With r2SCAN+rVV10, we obtain for a film of ZrO2(110) (Fm-3m) on SrBi2O4(100) (C2/m) a work of separation of 0.930 J m⁻², a shortest interfacial contact distance of 2.23 Å and an interface dipole potential step ΔV of 0.807 eV.

With r2SCAN+rVV10, we obtain for a film of HoS(100) (Fm-3m) on XeIF7(001) (I4/m) a shortest interfacial contact distance of 2.10 Å and an interface dipole potential step ΔV of -3.96 eV.